In2GaAl2N5 in I-4m2, no. 119 by HSE06 => calculated width of the largest electronic gap close to E_F 2.069 eV, calculated highest occupied to lowest unoccupied eigenvalue gap 2.069 eV
BaZrWN4 in P21/m, no. 11 by HSE06 => calculated width of the largest electronic gap close to E_F 2.856 eV, calculated highest occupied to lowest unoccupied eigenvalue gap 2.856 eV
Ag2PbGeS4 in Ama2, no. 40 by DSH => calculated width of the largest electronic gap close to E_F 2.605 eV, calculated highest occupied to lowest unoccupied eigenvalue gap 2.605 eV [expt.: band gap 1.68 eV (orthorhombic)]
4H-SiC in P63mc, no. 186, silver replacing silicon (Ag(Si)) (site 1 of 2), 6.25% Ag doping by HSE06 (remark: doubtful: the moment doesn't fit the electron count, so bands are partly filled on this k-mesh) => calculated width of the largest electronic gap close to E_F 0.966 eV, calculated highest occupied to lowest unoccupied eigenvalue gap 0.000 eV, total spin magnetic moment of the cell 1.111 μ_B, largest on-site spin moment 0.208 μ_B [expt.: undoped SiC (4H, P63mc): band gap 3.3 eV (indirect)]
alpha-V2O5 by MGGAC => calculated width of the largest electronic gap close to E_F 2.377 eV, calculated highest occupied to lowest unoccupied eigenvalue gap 2.377 eV [expt.: optical gap 2.2 eV (orthorhombic, single crystal, optical absorption edge)]
BaMgBiH in P3m1, no. 156, neutral bismuth monovacancy (V(Bi)), simulation box of 32 atoms by HSE06 (remark: doubtful) => calculated width of the largest electronic gap close to E_F 0.702 eV, total spin magnetic moment of the cell 0.500 μ_B, largest on-site spin moment 0.019 μ_B
Ga3AlP3Sb in Amm2, neutral Ga-on-Al antisite, 32-atom cell by DD-PBE0 => calculated width of the largest electronic gap close to E_F 0.611 eV, calculated highest occupied to lowest unoccupied eigenvalue gap 0.611 eV
HfMoO4 in I41/amd, no. 141 by HSE06 => calculated width of the largest electronic gap close to E_F 3.061 eV, calculated highest occupied to lowest unoccupied eigenvalue gap 3.061 eV, largest on-site spin moment 1.456 μ_B
MgScCrS4 in Imma, no. 74, neutral chromium on the magnesium site (Cr(Mg)), simulation box of 28 atoms by HSE06 => calculated width of the largest electronic gap close to E_F 1.308 eV, calculated highest occupied to lowest unoccupied eigenvalue gap 1.308 eV, total spin magnetic moment of the cell 16 μ_B, largest on-site spin moment 3.456 μ_B
BaCaHf2O6 in Imm2, no. 44 by N12-SX => calculated width of the largest electronic gap close to E_F 5.851 eV, calculated highest occupied to lowest unoccupied eigenvalue gap 5.851 eV
Ba6Ni5O15 in R32, no. 155 by evGW0@r2SCAN => calculated width of the largest electronic gap close to E_F 2.554 eV, calculated highest occupied to lowest unoccupied eigenvalue gap 2.554 eV
Cd2STe in Pm, no. 6, lithium replacing cadmium (Li(Cd)) (site 4 of 6), on 1 of 12 sublattice sites by PBEsol => calculated width of the largest electronic gap close to E_F 0.226 eV, calculated highest occupied to lowest unoccupied eigenvalue gap 0.000 eV
HgMnF6 in R-3 by DD-r2SCANH => calculated width of the largest electronic gap close to E_F 5.718 eV, calculated highest occupied to lowest unoccupied eigenvalue gap 5.718 eV, largest on-site spin moment 2.717 μ_B
YScIn2N4 in C2/m, no. 12 by PBEsol => calculated width of the largest electronic gap close to E_F 1.048 eV, calculated highest occupied to lowest unoccupied eigenvalue gap 1.048 eV
Ba2AgCuTe2F2 in P-4m2, neutral F vacancy (site 2 of 2), 32-atom cell by r2SCAN+rVV10 => calculated width of the largest electronic gap close to E_F 0.671 eV, calculated highest occupied to lowest unoccupied eigenvalue gap 0.544 eV
Sc3In2AlN6 in P-3m1, no. 164, phosphorus replacing nitrogen (P(N)) (site 3 of 3), on 1 of 18 sublattice sites by HSE06 => calculated width of the largest electronic gap close to E_F 2.013 eV, calculated highest occupied to lowest unoccupied eigenvalue gap 2.013 eV
Sc2InGa2N5 in R-3m, no. 166 by HSE06 => calculated width of the largest electronic gap close to E_F 2.088 eV, calculated highest occupied to lowest unoccupied eigenvalue gap 2.088 eV
HfS3 in P21/m, no. 11, nickel replacing sulfur (Ni(S)) (site 3 of 3), 8.33% Ni doping by HISS+SOC => calculated width of the largest electronic gap close to E_F 1.861 eV, calculated highest occupied to lowest unoccupied eigenvalue gap 1.861 eV [expt.: undoped HfS3 (ZrSe3 type, P21/m): optical gap 2.8 eV (optical absorption)]
PbGeP2O8 in C2/c by r2SCAN => calculated width of the largest electronic gap close to E_F 4.891 eV, calculated highest occupied to lowest unoccupied eigenvalue gap 4.891 eV
NaLaTi2O6 in R3, no. 146, neutral titanium on the lanthanum site (Ti(La)), simulation box of 40 atoms by HSE06 => calculated width of the largest electronic gap close to E_F 2.069 eV, calculated highest occupied to lowest unoccupied eigenvalue gap 1.908 eV, total spin magnetic moment of the cell 1 μ_B, largest on-site spin moment 0.648 μ_B
Mg3Sc2SiO8 in Cm by DD-RSH-CAM => calculated width of the largest electronic gap close to E_F 7.398 eV, calculated highest occupied to lowest unoccupied eigenvalue gap 7.398 eV
Cs2PoBr6 in Fm-3m by r2SCAN => calculated width of the largest electronic gap close to E_F 2.881 eV, calculated highest occupied to lowest unoccupied eigenvalue gap 2.881 eV
PtSSe in R-3m by r2SCAN+D3(BJ) => calculated width of the largest electronic gap close to E_F 0.313 eV, calculated highest occupied to lowest unoccupied eigenvalue gap 0.313 eV
InGaSSe in C2/m, no. 12 by HSE06+D3(BJ) => calculated width of the largest electronic gap close to E_F 1.814 eV, calculated highest occupied to lowest unoccupied eigenvalue gap 1.814 eV